Calculated properties

| Compound | Space group | System | Functional | Remark | Result |
|---|---|---|---|---|---|
| Co(CO)(NO)* → Co(NO)* + CO* on O-precovered (11.0 nm⁻²) Al/Co-terminated CoAl(110) | - | simulation cell of 0.91 nm² in the surface plane | rev-vdW-DF2 | this method missed its lab check on clean surfaces' barriers; the surface itself rearranges; the program warned about an electronic state; it binds differently on the clean surface | ΔE$_a$,app (covered − clean), with gas-phase reference states 1.09 eV |
| monoclinic ZrO$_2$ | P2$_1$/c | chlorine–tantalum complex (Cl$_\text{O}$–Ta$_\text{Zr}$), charge 0, spin 1, on the O site with 3 Zr at a mean 2.09 Å, about C1 symmetry, nucleus: Ta with 6 O at 2.10 to 2.22 Å and 1 Cl at 2.36 Å, part of the defect and with the most spin | r2SCAN on HSE06 geometries | - | site spin magnetisation (Voronoi-cell integration) 1.131 electrons |
| gaseous PhCN | - | name: benzonitrile | binary-encounter-Bethe (BEB) theory on G0W0 levels//ωB97X-D3(BJ) | this method missed its lab check | σ$_{max}$ (total electron-impact ionization) 16.2 Å² |
| ZrC | Fm-3m | Bi on Zr's site | RPBE on r2SCAN geometries | not checked against measurements | solution energy of Bi relative to bulk Bi and bulk Zr 7.56 eV |
| amorphous HfO$_2$ surface with 6.7 OH groups per nm² | - | band of the bend of OH bonded to two Hf (the 4th highest in wavenumber of 4 such; one mode per cell) at the reacting site after the step O-H* + MoO2Cl2 → O-MoO2Cl* + HCl, lateral cell size 1.2 nm² | rev-vdW-DF2 | not checked against measurements; one small patch, and a learned potential made the glass; the product may have lower forms | out-of-plane IR intensity per cell 3.6 km/mol |
| alpha-GaN | - | cadmium–vacancy complex (Cd$_\text{Ga}$–Va$_\text{Ga}$), total magnetization (μB): 2 for q = -2, 1 for q = -3 | DFT-r2SCAN | the pair isn't bound at some charges | generalized coordinate change ΔQ, charge states -2/-3 1.41 amu^½ Å; maximum displacement of any atom between the q = -2 and q = -3 geometries 0.08 Å |
| c-BN | - | boron-on-nitrogen antisite defect (B$_\text{N}$), total magnetization (μB): 2 for q = 0, 1 for q = -1 | DFT-HSE06 | the spin is unsure; such barriers missed their lab check, and real ones can be far lower | Marcus barrier for electron capture in charge state 0 2.02 eV; Marcus activation energy for hole capture by the defect in charge state -1 1.03 eV |
| the gas-phase oxidative addition Ir(acac)(cod) + CH3OH → IrH(CH3O)(acac)(cod) | - | acac: acetylacetonate, cod: 1,5-cyclooctadiene | transition-state theory with Eckart tunneling on ωB97M-V//ωB97X-D3(BJ) | this method missed its lab check on rates; may be far slower at low pressure | log10(k$_∞$/cm³ molecule⁻¹ s⁻¹) at 100 °C -33.2; log10(k$_∞$/cm³ molecule⁻¹ s⁻¹) at 200 °C -29.4; log10(k$_∞$/cm³ molecule⁻¹ s⁻¹) at 300 °C -26.8; log10(k$_∞$/cm³ molecule⁻¹ s⁻¹) at 400 °C -25.0 |